## α-cristobalite SiO2(101) with 4.9 single Si-OH groups per nm², reaction O-H* + Co(acac)2 → O-Co(acac)* + Hacac (first ligand exchange), 1.63 nm² surface cell
HSE06-D3(BJ)//r2SCAN+rVV10 results
remark: not checked against measurements; a structure isn't fully relaxed
energy of adsorption before reaction, with negative values for bound states: -1.38 eV
reaction energy ΔE, separated reactants → separated products: 0.12 eV
reaction energy ΔE, separated reactants → separated products, at the most favorable site found: -0.16 eV
energy change from separated reactants to products still adsorbed on the surface: -0.98 eV